At the PET-OMAD-S (machine-learned potential) level, CaAgZn in C2/m (+0.75% biaxial strain in the (001) plane) shows an E(ε) − E(0) of 0.631 meV atom⁻¹ and an average in-plane stress (tensile positive) of 0.634 GPa.
At the GGA-PBE level, GeHf2O8Si in I-4 (-3% biaxial strain in the (110) plane) (remark: doubtful) shows an E(ε) − E(0) of 22.15 meV atom⁻¹.
At the MACE-MPA-0 (machine-learned potential) level, Al3InO6 in Cm (+1.6% biaxial strain in the (010) plane) shows an E(ε) − E(0) of 5.670 meV atom⁻¹ and an average in-plane stress (tensile positive) of 5.122 GPa.
At the MACE-MPA-0 (machine-learned potential) level, Co8Mo2NbTa in P3m1 (+2% uniaxial strain along [1-100]) shows an E(ε) − E(0) of 3.735 meV atom⁻¹ and a uniaxial stress (tension positive) of 4.777 GPa.
According to PET-OMat-S (machine-learned potential), RuCo3GeSi3 in R3 (+1.5% biaxial strain in the (0001) plane) has an E(ε) − E(0) of 5.514 meV atom⁻¹ and an average in-plane stress (tensile positive) of 4.838 GPa.
At the GGA-PBE level, Sr2ZrTiO6 in I4/m (-0.75% biaxial strain in the (001) plane) shows an E(ε) − E(0) of 1.521 meV atom⁻¹ and an average in-plane stress (tensile positive) of -2.196 GPa.
According to MACE-MPA-0 (machine-learned potential), CrO2Pd in C2/m (-2.25% biaxial strain in the (010) plane) has an E(ε) − E(0) of 12.01 meV atom⁻¹ and an average in-plane stress (tensile positive) of -7.428 GPa.
According to PET-OMAD-S+D3(BJ) (machine-learned potential), GaIn3Se4 in P3m1 (+1% biaxial strain in the (0001) plane) has an E(ε) − E(0) of 1.402 meV atom⁻¹ and an average in-plane stress (tensile positive) of 0.840 GPa.
At the r²SCAN level, CoGeIrSi in P21 (-2% uniaxial strain along [001]) shows an E(ε) − E(0) of 1.232 meV atom⁻¹ and a uniaxial stress (tension positive) of -1.560 GPa.
According to GGA-PBEsol, CuZn3Sn2 in Pmm2 (+0.5% biaxial strain in the (100) plane) (remark: doubtful) has an E(ε) − E(0) of 0.199 meV atom⁻¹.
At the PET-OMAD-S (machine-learned potential) level, C2NbSi in P3m1 (+2% uniaxial strain along [11-20]) shows an E(ε) − E(0) of 4.085 meV atom⁻¹ and a uniaxial stress (tension positive) of 5.285 GPa.
According to SevenNet-0 (machine-learned potential), corundum-type indium oxide in R-3c (+1% biaxial strain in the (10-10) plane) has an E(ε) − E(0) of 1.635 meV atom⁻¹ and an average in-plane stress (tensile positive) of 1.974 GPa.
According to MACE-MPA-0 (machine-learned potential), NiPd2PtSi4 in Pm (+0.75% uniaxial strain along [010]) has an E(ε) − E(0) of 0.193 meV atom⁻¹ and a uniaxial stress (tension positive) of 0.587 GPa.
According to PET-MAD-S 1.6 (machine-learned potential), CdHgSeTe in R3m (+2% biaxial strain in the (0001) plane) has an E(ε) − E(0) of 5.455 meV atom⁻¹ and an average in-plane stress (tensile positive) of 1.387 GPa.
According to PET-OMat-S (machine-learned potential), Mg3Se4Zn in R-3m (+2.25% shear strain between [0001] and [1-100]) has an E(ε) − E(0) of 1.033 meV atom⁻¹ and a shear stress of 0.741 GPa.
At the MEAM (force field) level, Si5C3 in Cm (+0.75% shear strain between [001] and [010]) shows an E(ε) − E(0) of 0.202 meV atom⁻¹ and a shear stress of 0.683 GPa.
At the GGA-PBEsol level, Al6GaInN8 in Pm (-2.4% uniaxial strain along [010]) shows an E(ε) − E(0) of 6.090 meV atom⁻¹ and a uniaxial stress (tension positive) of -7.277 GPa.
According to GGA-PBEsol, MgO2Zn in Pmc21 (-0.8% uniaxial strain along [100]) has an E(ε) − E(0) of 0.315 meV atom⁻¹ and a uniaxial stress (tension positive) of -0.994 GPa.
At the PET-MAD-S 1.6 (machine-learned potential) level, Pd2Na in P63/mmc (+2.4% biaxial strain in the (0001) plane) shows an E(ε) − E(0) of 9.624 meV atom⁻¹ and an average in-plane stress (tensile positive) of 3.392 GPa.
At the GGA-PBEsol level, In2AlGaO6 in R3 (+1% biaxial strain in the (0001) plane) shows an E(ε) − E(0) of 2.569 meV atom⁻¹ and an average in-plane stress (tensile positive) of 4.119 GPa.
At the GGA-PBEsol level, HfO8Ti2Zr in C222 (-0.75% biaxial strain in the (001) plane) shows an E(ε) − E(0) of 0.970 meV atom⁻¹ and an average in-plane stress (tensile positive) of -1.468 GPa.
According to LDA, STeW in P-3m1 (-2.25% biaxial strain in the (0001) plane, other dimensions held) has an E(ε) − E(0) of 16.76 meV atom⁻¹ and an average in-plane stress (tensile positive) of -6.009 GPa.
According to GGA-PBE, RuAl2 in I4/mmm (-1% biaxial strain in the (001) plane) has an E(ε) − E(0) of 2.846 meV atom⁻¹ and an average in-plane stress (tensile positive) of -3.240 GPa.
At the rVV10 level, YScTa2O8 in P2 (-1% uniaxial strain along [010]) (remark: doubtful: it includes the strain energy of another functional's geometry) shows an E(ε) − E(0) of 2.167 meV atom⁻¹.